DFT results

strontium nitride bromide in R3m, at the lattice parameters of Ca<sub>2</sub>NBr by DFT-PBEsol -> calculated E<sub>g</sub>^dir 1.702 eV
Mg2Cd3S5 in R-3m by DD-PBE0 -> calculated E<sub>g</sub>^dir 2.444 eV
InAl<sub>5</sub>P<sub>6</sub> in C222 by DD-RSH-CAM -> calculated E<sub>g</sub>^dir 2.453 eV
BiAlTe<sub>3</sub> in P2<sub>1</sub>/m, at the lattice parameters of BiSbTe<sub>3</sub> by DFT-HSE06 -> calculated E<sub>g</sub>^dir 0.942 eV
LaGaSe<sub>2</sub> in Pmn2<sub>1</sub> by HISS -> calculated E<sub>g</sub>^dir 2.529 eV, hole conductivity effective mass (directional harmonic mean) 0.354 mₑ, Hill shear modulus 38.54 GPa, Young's modulus E in the Hill approximation 95.28 GPa, ν<sub>VRH</sub> 0.236, polycrystalline longitudinal sound velocity 4.271 km s⁻¹
RbK3Zn2As2H2 in Pm, -3.6% [001] uniaxial strain by DFT-r2SCAN -> calculated E<sub>g</sub>^dir 2.202 eV
Cs<sub>2</sub>LiAlCl<sub>6</sub> in Fm-3m, under 1 GPa pressure by TASK -> calculated E<sub>g</sub>^dir 6.482 eV
lutetium titanate in C2/m, [001] axis strained uniaxially by +3% by optB88-vdW -> calculated E<sub>g</sub>^dir 3.605 eV
B<sub>2</sub>PSb in R3m by GW (G0W0@HSE06) -> calculated E<sub>g</sub>^dir 2.396 eV
Mg<sub>2</sub>ZrO<sub>4</sub> in Imma by SCAN0 -> calculated E<sub>g</sub>^dir 6.634 eV
Sr<sub>3</sub>VBiO<sub>8</sub> in R3m by DFT-HSE06 -> calculated E<sub>g</sub>^dir 3.485 eV
MgHgSe2 in P21/m by DFT-HSE06 -> calculated E<sub>g</sub>^dir 1.305 eV